{"compound": "diamond cubic Si", "space_group": "Fd-3m", "system": "complex of substitutional Au and vanadium at an interstitial site, charge -1, spin 3/2, about C3v symmetry, nucleus: Au with 4 Si at 2.31 to 2.46 Å and 1 V at 2.61 Å, part of the defect, 2.61 Å from the atom with the most spin", "method": "HSE06 hybrid DFT", "remark": "transition-metal guests' couplings missed their lab check; sensitive to the k-mesh", "A_iso(¹⁹⁷Au) [MHz]": 14.6, "b(¹⁹⁷Au) (A∥ = A_iso + 2b) [MHz]": 1.41}